Computed values

trigonal TiVGeC in P-3m1 by r2SCAN -> absorption of a small sphere in water (400 to 700 nm) 13 μm²/μm³, absorption of a small sphere in water (700 to 1350 nm) 5.6 μm²/μm³